Computed values

MoPt$_3$Ru$_3$Ta (space group P$\bar{6}$m2, no. 187), substitutional copper on the platinum site (Cu$_{Pt}$), 1 in 9 by PET-OMat-S (machine-learned potential) -> substitutional energy 0.96 eV